- chalcopyrite CuBTe2: r2SCAN bulk modulus B0 76 GPa
- MnGe2O6 (P42/mnm, tetragonal): r2SCAN bulk modulus B0 253 GPa
- Sr4Bi3I (Im-3m, cubic): r2SCAN+rVV10 bulk modulus B0 35 GPa
- ScMgAl2 (P42/mmc, tetragonal): r2SCAN+rVV10 bulk modulus B0 76 GPa
- Cu2SnS4 (R-3m, rhombohedral): r2SCAN bulk modulus B0 78 GPa
- Be3SiO5 (P21, monoclinic): r2SCAN bulk modulus B0 159 GPa
- In2GaAlSiTe4 (P1, triclinic): r2SCAN+rVV10 bulk modulus B0 36 GPa
- Lu3TaNb2O12 (C2/c): r2SCAN bulk modulus B0 167 GPa